Crystal & Symmetry & Method & Rigidity modulus [GPa] & E-modulus [GPa] \\
\hline
Na$_{2}$ThOs$_{4}$Si$_{2}$P$_{2}$ & #139 & r2SCAN meta-GGA & 59 & 151 \\